First-principles data

formula	space group	system	functional	dNN(P–Te) at q = 0 [Å]	off-centre displacement of the P atom at charge 0 [Å]	dNN(P–Te) at q = -1 [Å]	off-centre displacement of the P atom at charge -1 [Å]	dNN(P–Te) at q = -2 [Å]	off-centre displacement of the P atom at charge -2 [Å]
Mg3CdTe4	P-43m	P on Mg's site, an ordered alloy	r²SCAN+rVV10	2.72	0.60	2.66	1.11	2.51	2.31